CeP2Rb3S8 [P21, no. 4] was studied in r2SCAN+rVV10, where its Rb 4p electron count per atom (filled states) equals 6.0, its rubidium 4p band centre (filled states only, valence band top at zero) equals -11.21 eV, its Ce 5d electron count per atom (filled states) equals 1.7, its Ce 4f electron count per atom (filled states) equals 1.2, its cerium 4f band centre (filled states only, valence band top at zero) equals -0.23 eV and its P 3p electron count per atom (filled states) equals 2.8.
Within r2SCAN+rVV10, Au3Ba2InSb4 [P-4m2, no. 115] is found to have a minimum Au–Sb interatomic distance of 2.72 Å, a minimum In–Sb interatomic distance of 2.90 Å and a minimum Ba–Sb interatomic distance of 3.69 Å.